crystal & space group & functional & result \\
\hline
AuScTe2 & P21/c & r2SCAN+rVV10 shifted to the HSE06 gap & theoretical onset above band gap 0.15 eV; onset of direct absorption at 10 per μm 1.85 eV; direct absorption at 589 nm 29 per μm; efficiency of an ideal solar cell 0.5 μm thick by direct absorption 29.1 % \\
Li$_{3}$NiO$_{8}$P$_{2}$ & #12 & r2SCAN+U & magnetisation 0.088 T; spin polarisation at Fermi level 96 % \\
InN$_{3}$Sr$_{3}$ & #176 & r²SCAN & field gradient Vzz (Sr) 9.83 ×10²¹ V/m²; field gradient's asymmetry (Sr) 0.05; quadrupole coupling size (Sr) 72.5 MHz; highest NQR line (Sr) 12.1 MHz; field gradient Vzz (In) 30.7 ×10²¹ V/m²; field gradient's asymmetry (In) 0.00 \\
C9H14Cl4 & P-1 & r2SCAN+rVV10 & electron mass (at 8° from a) 3.6 m_e; electron mass (at 20° from [011]) 4.1 m_e; electron mass (at 21° from [01−1]) 15 m_e \\
NiSi$_{2}$Sm$_{3}$ & #62 & r²SCAN & states at the Fermi level 0.40 per eV per atom \\
CaMg$_{9}$Rh$_{2}$ & #141 & r²SCAN & absorption of a small sphere in water (400 to 700 nm) 20 μm²/μm³; absorption of a small sphere in water (700 to 1350 nm) 3.8 μm²/μm³ \\
CrS$_{6}$Sc$_{2}$Zr & #146 & r²SCAN & mean Bader charge (Sc) 1.87 e; mean Bader charge (Cr) 1.33 e; mean Bader charge (Zr) 2.14 e; mean Bader charge (S) -1.20 e \\
NaAl2O2(PO4) & C2/c & r2SCAN + spin-orbit coupling & valence spin splitting 0.00 meV; valence spin splitting coefficient α 0.00 eV Å; conduction spin splitting 0.00 meV; conduction spin splitting coefficient α 0.00 eV Å \\
Mg$_{3}$SSe$_{2}$ & #71 & r²SCAN & electron density of states mass 0.66 m_e; effective density of conduction states at 300 K 1.3e+19 per cm³; distance to the next conduction band 1.66 eV; hole mass 0.73 m_e; hole density of states mass 2.6 m_e; effective density of valence states at 300 K 1.1e+20 per cm³ \\
Cu$_{5}$Mg$_{4}$Sc & #123 & r²SCAN & interband ε2 (0.5 eV) 116; interband ε2 (0.75 eV) 41; interband ε2 (1 eV) 20; interband ε2 (1.25 eV) 15; interband ε2 (1.5 eV) 14; interband ε2 (2 eV) 12 \\
Cs$_{2}$K$_{2}$O$_{4}$Os & #12 & HSE & theoretical band gap 2.0 eV \\
AuHLa & #129 & r²SCAN & volume 19 Å³ per atom \\
BaMn$_{2}$O$_{6}$Tb & #14 & r2SCAN+U & electrons per atom (filled shells, Ba 5p) 5.9; band centre from the Fermi level (filled shells, Ba 5p) -11.16 eV; electrons per atom (filled shells, Tb 5d) 1.1; band centre from the Fermi level (filled shells, Tb 5d) -3.82 eV; electrons per atom (filled shells, Mn 3d) 4.9; band centre from the Fermi level (filled shells, Mn 3d) -4.41 eV \\
Ba2FeGe2O7 & P-421m & HSE & theoretical least direct gap 2.49 eV \\
Ba$_{17}$Sr$_{12}$ & #160 & r²SCAN & shear modulus 4.2 GPa; Young's modulus 10.9 GPa; Poisson ratio 0.31; density 2.99 g/cm³; hydrostatic bulk modulus 9.4 GPa; universal anisotropy index 0.57 \\
MgTiCuIn & P4mm & r²SCAN & elastic constant (C11) 142 GPa; elastic constant (C12) 45.2 GPa; elastic constant (C13) 62.8 GPa; elastic constant (C33) 111 GPa; elastic constant (C44) 56.6 GPa; elastic constant (C66) 48.2 GPa \\